DFT results

| compound | symmetry | system | method | result |
|---|---|---|---|---|
| PtTe2 | P-3m1 | -1.5% biaxial strain in the (10-10) plane, other dimensions held | PBEsol | electronic density of states near the Fermi level (within about 0.2 eV) 0.398 states/eV per atom; average Fermi velocity 5.763 10⁵ m/s; total energy per atom referenced to zero strain 5.372 meV per atom; average in-plane stress (tensile positive) -2.415 GPa |
| Al₂Co₂Ti | I4mm | -2% [100] uniaxial strain | PBEsol | electronic density of states near the Fermi level (within about 0.2 eV) 0.708 states/eV per atom; total energy per atom referenced to zero strain 3.337 meV per atom; uniaxial stress (+ tensile, − compressive) -4.180 GPa |